First-principles data

## HCO/Ru(10-15) adsorption system
rev-vdW-DF2 results
remark: this method missed its lab check
formation energy (against CH4(g), H2O(g) and H2(g)): 0.64 eV

## AlHCl/Rh(111) adsorption system
rev-vdW-DF2 results
remark: this method missed its lab check; a bond is so stretched that an adsorbate may be little more than its pieces; some starts fell apart, so it may be short-lived
formation energy (against Al(s) and HCl(g)): -3.38 eV

## Mo(CH3NCH2)/Mo(321) adsorption system
rev-vdW-DF2 results
remark: this method missed its lab check
formation energy (against Mo(s), CH4(g), NH3(g) and H2(g)): 0.94 eV

## substitutional fluorine impurity (F_O) in low-density (5.53 g cm⁻³) amorphous InGaZnO4, mean over sites, Fermi level at the conduction band minimum, against ½F2 and ½O2
HISS results
remark: a learned potential made the glass; not checked against measurements
formation energy (charge +1): -0.56 eV

## adsorbed CH3NCH on ε-TaN(10-11) (N termination)
r2SCAN+rVV10//rev-vdW-DF2 results
remark: the same calculation in rev-vdW-DF2 missed its lab check
formation energy (against CH4(g), NH3(g) and H2(g)): 0.17 eV

## holes self-trapped as a peroxide in the +2 charge state in amorphous indium gallium oxide (In:Ga atomic ratio 1:5), on atoms within a few Å of an O site at the top of the valence band, originally bonded to Ga at 1.84 Å, Ga at 1.89 Å, Ga at 1.95 Å, Fermi level at the conduction band minimum, against the perfect film
DD-PBE0 results
remark: a learned potential made the glass; not checked against measurements, and a related check on crystals missed; one site in one model
formation energy (charge +2): 5.02 eV

## CCCCC on the Al-terminated (110) surface of Al3Ti
RPBE//rev-vdW-DF2 results
remark: the same calculation in rev-vdW-DF2 missed its lab check
formation energy (against CH4(g) and H2(g)): 10.02 eV

## HCO adsorbed on Ir(111) precovered with 3.9 CH per nm², 1.03 nm² cell
optB88-vdW//rev-vdW-DF2 results
remark: the same calculation in rev-vdW-DF2 missed its lab check on clean surfaces
formation energy (against CH4(g), H2O(g) and H2(g)): 1.30 eV
change in adsorption energy from the clean surface (positive if weaker): 0.21 eV